Simulation summary

Calculations on orthorhombic Ti$_2$NbHfPb$_4$O$_{12}$ in #38 with r2SCAN yield an E$_{mix}$ (ref. Pb$_2$HfTiO$_6$ and Pb$_2$NbTiO$_6$, both Pmm2) of 5.260 meV/atom.